crystal	symmetry	functional	formation energy per atom [eV/atom]
trigonal CaF6GaLi	P-31c	r²SCAN	-3.44
rhombohedral KN5Ti4	R-3m	r²SCAN	-1.62